Within optB88-vdW, Ag5Pd3Al (space group Imm2) (+2.4% biaxial strain in the (010) plane, other dimensions held) is found to have a calculated band gap of 0.00 eV.

Sr$_{2}$SiGeH$_{12}$ (space group R-3m, No. 166) ((0001) plane strained biaxially by +1.2%) was studied in PBEsol+D3, where its calculated band gap equals 0.82 eV.

Within HSE06, Ti$_{5}$Nb$_{4}$Al (space group P4/mmm, No. 123) (lattice parameters set to Ti$_{5}$W$_{4}$Al values) is found to have a calculated band gap of 0.00 eV.

TiSn3SSe7 (space group P3m1) (at 3 GPa) was studied in HSE12, where its calculated band gap equals 0.81 eV.

Within rev-vdW-DF2, Ta$_{3}$MoSe$_{8}$ (space group Imm2, No. 44) (+1% [100] uniaxial strain, lateral dimensions fixed) is found to have a calculated band gap of 0.00 eV.

Within LDA, Ru$_{2}$FeAl (space group Fm-3m, No. 225) (parallel (FM) spin order) is found to have a calculated band gap of 0.00 eV.

V$_{4}$TiC$_{5}$ (space group R-3m, No. 166) ((0001) plane strained biaxially by +1%) was studied in HSE06, where its calculated band gap equals 0.00 eV.

Within DD-r2SCANH, YbBiO$_{4}$ (space group I4$_{1}$/amd, No. 141) (remark: 4f levels left out) is found to have a calculated band gap of 2.83 eV.

Li$_{2}$YScSe$_{4}$ (space group P2/m, No. 10) was studied in PBEsol, where its calculated band gap equals 1.15 eV.

In$_{3}$Al$_{3}$Sb$_{4}$As$_{2}$ (space group P3m1, No. 156) was studied in r2SCANh, where its calculated band gap equals 0.23 eV.

CuPdNi$_{2}$Al$_{2}$ (space group Amm2, No. 38) was studied in HSE06, where its calculated band gap equals 0.00 eV.

Within PBEsol+DMFT, Ru2Sb3 (space group R-3c) (on the lattice of Fe2Sb3) is found to have a calculated band gap of 0.00 eV.

Within SCAN, Mg$_{2}$CuAlTe$_{4}$ (space group I-42m, No. 121) is found to have a calculated band gap of 1.84 eV.

Within HSE06@PBE, KNaTa$_{2}$O$_{6}$ (space group Amm2, No. 38) (10 GPa) is found to have a calculated band gap of 4.12 eV.

C$_{4}$H$_{12}$F$_{2}$CuN$_{20}$ (space group P4nc, No. 104) was studied in PBEsol+DMFT, where its calculated band gap equals 2.73 eV.

Rb$_{3}$Cs$_{3}$Cd$_{6}$AsP$_{5}$ (space group P31m, No. 157) (-2.25% [1-100] uniaxial strain, lateral dimensions fixed) was studied in HSE06, where its calculated band gap equals 0.84 eV.

Within HSE06, MnFe$_{8}$Ni$_{3}$ (space group Pmmm, No. 47) (7.5 GPa) is found to have a calculated band gap of 0.00 eV.

C$_{10}$H$_{6}$Br$_{2}$N$_{2}$O$_{4}$ (space group P-1, No. 2) (1 GPa) was studied in HSE06+D3, where its calculated band gap equals 2.33 eV.

Within B1WC, Pb3S2Te (space group P-3m1) (P3m1 order with 17% unlike pairs) is found to have a calculated band gap of 0.93 eV.

Within PBEsol, TiMoSi$_{6}$C$_{8}$ (space group R3m, No. 160) (20 GPa) is found to have a calculated band gap of 0.00 eV.

C$_{4}$H$_{6}$Cl$_{10}$Ge$_{4}$ (space group P-1, No. 2) was studied in rVV10, where its calculated band gap equals 3.39 eV.

ZrAg3 (space group P4/nmm) was studied in HSE06, where its calculated band gap equals 0.00 eV.

zinc-blende SiSn ((111) plane strained biaxially by +1.5%) was studied in evGW0@r2SCAN, where its calculated band gap equals 0.76 eV.

LaPtGeSi (space group Cmcm) was studied in HSE06, where its calculated band gap equals 0.00 eV.

Within HSE06, Ti$_{2}$SnS$_{3}$Se$_{3}$ (space group P3m1, No. 156) (-1.5% [1-100] uniaxial strain, lateral dimensions fixed) is found to have a calculated band gap of 0.00 eV.

Within PBEsol+SOC, MoCo$_{7}$ (space group P-6m2, No. 187) is found to have a calculated band gap of 0.00 eV.

Within PBEsol+D3(BJ), Na$_{4}$HgP$_{2}$ (space group R-3m, No. 166) (uniaxially strained by -0.75% along [0001]) is found to have a calculated band gap of 0.97 eV.

chlorine (space group Cmce, No. 64) (3 GPa) was studied in RS-DDH, where its calculated band gap equals 4.85 eV.

C$_{5}$H$_{4}$P$_{2}$O$_{3}$Se$_{2}$ (space group P-1, No. 2) (2 GPa) was studied in DD-RSH-CAM, where its calculated band gap equals 3.14 eV.

Within M06-SX, chalcopyrite cadmium germanium phosphide (space group I-42d, No. 122) ((001) plane strained biaxially by +1.5%) is found to have a calculated band gap of 1.69 eV. Measurements on unstrained CdGeP2 (chalcopyrite, I-42d) find a band gap of 1.8 eV (298 K).

VCoGe$_{2}$ (space group P4/nmm, No. 129) ((001) plane strained biaxially by -1%) was studied in HISS, where its calculated band gap equals 0.00 eV.

Within PBEsol, Ta$_{8}$Ru (space group I4/mmm, No. 139) ((100) plane strained biaxially by -1.5%) is found to have a calculated band gap of 0.00 eV.